Computed values

1. reaction Mo(CO)5(N2)⁺(g) → Mo(CO)4(N2)(g) + CO⁺(g): ωB97M-V//ωB97X-D3(BJ) (remark: not checked against measurements; far from the other functionals) ΔE_diss(0 K) 8.00 eV
2. the gas-phase dissociation Si2H5(NiPr2)⁻ → SiH3SiHN(CH(CH3)2)2⁻ + H, parent molecule: (diisopropylamino)disilane: ωB97M-V//ωB97X-D3(BJ) (remark: not checked against measurements; the ion is at best metastable) ΔE_diss(0 K) 1.46 eV
3. the gas-phase dissociation FSO3H⁻ (in loosely held pieces) → SO2(OH) + F⁻, parent molecule: fluorosulfonic acid: ωB97M-V//ωB97X-D3(BJ) (remark: not checked against measurements) ΔE_diss(0 K) 3.34 eV
4. the gas-phase dissociation AsH(OMe)⁺ → AsH⁺ + OCH3: ωB97M-V//ωB97X-D3(BJ) (remark: not checked against measurements) ΔE_diss(0 K) 4.28 eV
5. the gas-phase dissociation TiF(NH2)⁺ → Ti(NH2) + F⁺: ωB97M-V//ωB97X-D3(BJ) (remark: not checked against measurements) ΔE_diss(0 K) 16.91 eV
6. the gas-phase dissociation MoO2(acac)2⁻ → MoO2(acac)⁻ + acac, acac: acetylacetonato: ωB97M-V//ωB97X-D3(BJ) (remark: not checked against measurements; a ground state's spin is unsure) ΔE_diss(0 K) 3.11 eV
7. OH⁻ loss from Si(O)H(OH)⁻ to form Si(O)H in the gas phase: ωB97M-V//ωB97X-D3(BJ) (remark: not checked against measurements) ΔE_diss(0 K) 4.17 eV
8. gas-phase dissociation Cu(O2CH)2⁻ (rearranged) → Cu(O2CH) + O2CH⁻: ωB97M-V//ωB97X-D3(BJ) (remark: not checked against measurements; the double hybrid and the other functionals disagree) ΔE_diss(0 K) 2.90 eV
9. the gas-phase dissociation SbOF2⁺ → SbOF⁺ + F: ωB97M-V//ωB97X-D3(BJ) (remark: not checked against measurements; a ground state's spin is unsure) ΔE_diss(0 K) 2.22 eV
10. the gas-phase dissociation ZnF(NH2)⁻ → Zn(NH2)⁻ + F: ωB97M-V//ωB97X-D3(BJ) (remark: not checked against measurements) ΔE_diss(0 K) 4.42 eV
11. gas-phase dissociation HfCl2(OiPr)⁺ → HfCl2 + OiPr⁺ (rearranged): ωB97M-V//ωB97X-D3(BJ) (remark: not checked against measurements) ΔE_diss(0 K) 3.78 eV
12. gas-phase dissociation BH(NEt2)⁻ → B(NEt2) + H⁻: ωB97M-V//ωB97X-D3(BJ) (remark: not checked against measurements; the ion is at best metastable) ΔE_diss(0 K) 2.08 eV
13. gas-phase dissociation Fe(CO)3(CNMe)⁻ → Fe(CO)2(CNMe)⁻ + CO, CNMe: methyl isocyanide: ωB97M-V//ωB97X-D3(BJ) (remark: not checked against measurements; the double hybrid and the other functionals disagree; spin-contaminated) ΔE_diss(0 K) 1.62 eV
14. OH⁻ loss from SiCl3(OH)⁻ to form SiCl3 in the gas phase: ωB97M-V//ωB97X-D3(BJ) (remark: not checked against measurements) ΔE_diss(0 K) 4.26 eV
15. gas-phase dissociation MnOBr2⁺ (rearranged) → MnOBr⁺ (rearranged) + Br: ωB97M-V//ωB97X-D3(BJ) (remark: not checked against measurements) ΔE_diss(0 K) 1.81 eV
16. gas-phase release of a singly charged sulfur cation from CS2⁺ to form CS: ωB97M-V//ωB97X-D3(BJ) (remark: not checked against measurements) ΔE_diss(0 K) 5.02 eV
17. the gas-phase dissociation ZnS⁺ → Zn⁺ + S: ωB97M-V//ωB97X-D3(BJ) (remark: not checked against measurements) ΔE_diss(0 K) 2.24 eV
18. gas-phase dissociation SeH(iPr)⁻ (in loosely held pieces) → SeH⁻ + iPr: ωB97M-V//ωB97X-D3(BJ) (remark: not checked against measurements; the ion is at best metastable) ΔE_diss(0 K) 0.20 eV
19. gas-phase dissociation NbF4(NHMe)⁺ → NbF4 + NHMe⁺ (rearranged): ωB97M-V//ωB97X-D3(BJ) (remark: not checked against measurements; the ion is at best metastable) ΔE_diss(0 K) -0.08 eV
20. gas-phase dissociation SiHMeCl2⁻ → SiHCl2 + CH3⁻: ωB97M-V//ωB97X-D3(BJ) (remark: not checked against measurements; the ion is at best metastable) ΔE_diss(0 K) 3.96 eV
21. gas-phase dissociation RhCp(CO)(SMe2)⁺ → RhCp(CO)⁺ + Me2S: ωB97M-V//ωB97X-D3(BJ) (remark: not checked against measurements) ΔE_diss(0 K) 2.10 eV
22. gas-phase dissociation Ir(allyl)⁺ → Ir⁺ + allyl: ωB97M-V//ωB97X-D3(BJ) (remark: not checked against measurements; includes a large, rough spin-orbit shift; a ground state's spin is unsure) ΔE_diss(0 K) 4.92 eV
23. reaction Hf(NH2)2⁺(g) → Hf(NH2)(g) + NH2⁺(g): ωB97M-V//ωB97X-D3(BJ) (remark: not checked against measurements) ΔE_diss(0 K) 9.17 eV
24. gas-phase dissociation SnH3(vinyl)⁻ → SnH2(vinyl) + H⁻: ωB97M-V//ωB97X-D3(BJ) (remark: not checked against measurements; the ion is at best metastable) ΔE_diss(0 K) 1.92 eV
25. dissociation of gas-phase MoO2Cl⁺ into MoOCl⁺ and O: ωB97M-V//ωB97X-D3(BJ) (remark: not checked against measurements; unsure, as CCSD(T) disagrees) ΔE_diss(0 K) 4.87 eV
26. gas-phase dissociation AlCl2(dmae)⁻ → AlCl(dmae) + Cl⁻, dmae: 2-dimethylaminoethoxo: ωB97M-V//ωB97X-D3(BJ) (remark: not checked against measurements; the ion is at best metastable; a dipole-bound anion wouldn't show in this basis) ΔE_diss(0 K) 1.42 eV
27. gas-phase dissociation AlMe(OH)2⁺ → Al(OH)2⁺ + CH3: ωB97M-V//ωB97X-D3(BJ) (remark: not checked against measurements; a structure keeps a stray imaginary mode) ΔE_diss(0 K) 1.09 eV
28. gas-phase dissociation HfCp2Br⁻ → HfCp2⁻ + Br: ωB97M-V//ωB97X-D3(BJ) (remark: not checked against measurements) ΔE_diss(0 K) 5.16 eV
29. dissociation of gas-phase TiOCl⁺ into TiCl⁺ and O: ωB97M-V//ωB97X-D3(BJ) (remark: not checked against measurements; unsure, as CCSD(T) disagrees) ΔE_diss(0 K) 5.62 eV
30. the gas-phase dissociation IrCp(CO)(PMe3)⁺ → Ir(CO)(PMe3)⁺ + Cp: ωB97M-V//ωB97X-D3(BJ) (remark: not checked against measurements) ΔE_diss(0 K) 4.51 eV
31. MoFCl3⁻(g) → MoCl3⁻(g) + F(g): ωB97M-V//ωB97X-D3(BJ) (remark: not checked against measurements) ΔE_diss(0 K) 4.82 eV
32. the gas-phase dissociation MgMe(OH)⁻ → Mg(OH) + CH3⁻: ωB97M-V//ωB97X-D3(BJ) (remark: not checked against measurements) ΔE_diss(0 K) 2.85 eV